calcium manganese tin oxide (Ca47MnSn16O16) in I4/mmm; r²SCAN; modulus of elasticity in shear 51 GPa; Young's modulus 119 GPa
lanthanum zinc arsenide (LaZn3As3) in Pnma; derived from HSE06, and from the study of doping limits (r2SCAN, against HSE06's band edges); doping-limit window width 1.31 eV
terbium manganese germanide (TbMn6Ge6) in P6/mmm; r²SCAN; compression modulus 133 GPa
CaNi2F6 in P-31m; r²SCAN; cell volume per atom 12.6 Å3/atom
V-Co-Be compound VCo4Be3 in P4/mmm; r²SCAN; theoretical density 7.04 g/cm³; energy above the convex hull of competing phases -20 meV atom⁻¹; cohesive energy of the solid 4.63 eV atom⁻¹; electronic density of states at the Fermi level N(EF) 0.27 per eV per atom
ScInS3 in Cmc21; r²SCAN; electron density-of-states effective mass 2.37 m_e; valence-band DOS effective mass 1.45 m_e; smallest splitting between the lowest and next conduction bands near the conduction band minimum 0.00 eV; effective electron mass mn* in the direction of lowest mass 0.71 m_e; heaviest principal electron mass 7.72 m_e; absolute CBM offset between spin channels 0.00 eV
wolframite-type ScTaO4 in P2/c; r²SCAN; Wulff shape elongation 1.28; equilibrium crystal shape (ECS) flatness 1.151; dominant facet family's share of the equilibrium crystal shape (ECS) area 30 %; mean specific surface energy of the Wulff polyhedron 1.27 J/m^2; formation energy E_f of 5 nm NPs -3.362 eV atom⁻¹; ECS sphericity 0.93
Bi3InSe6 in R3m, neutral Se vacancy; r2SCAN+rVV10; vacancy-induced Δμ_tot 0.00 Bohr magnetons
Y-Pd-Au compound Y2Pd5Au5 in C2/m; r²SCAN; E_ads of OH (r2SCAN) -0.96 eV; E_ads of OOH (r2SCAN) 2.31 eV; OH adsorption energy minus OOH adsorption energy with the r2SCAN meta-GGA functional -3.27 eV
niobium arsenide (NbAs) in I41md; r2SCAN+rVV10; theoretical density 7.99 g/cm³; energy above the convex hull of competing phases -118 meV atom⁻¹; cohesive energy of the solid 5.73 eV atom⁻¹; electronic density of states at the Fermi level N(EF) 0.06 per eV per atom [measured: density = 7.93 g/cm³ (tetragonal)]
MgGa2GeN4 in I-42m, gap: HSE06, wavelength: 589, thickness: 500; r2SCAN with independent particles and HSE06's gap, where absorption reaches 1 per μm; E(α = 1 μm⁻¹) 3.45 eV
PrHfSbO6 in P312; HSE (remark: 4f levels left out); theoretical band-gap energy 5.18 eV
MgIn2GeN4 in I-42m, (102) facet; r2SCAN+rVV10; ionisation energy 5.10 eV
Gd-In compound Gd3In in Pm-3m; r²SCAN; cell volume per atom 29.2 Å3/atom
thorium tantalum nitride (ThTaN3) in Pnma; HSE; E_f -1.29 eV atom⁻¹
Ho-Fe-Ni compound Ho3Fe2Ni7 in R-3m; r²SCAN; theoretical density 9.87 g/cm³; energy above the convex hull of competing phases 10 meV atom⁻¹; electronic density of states at the Fermi level N(EF) 0.60 per eV per atom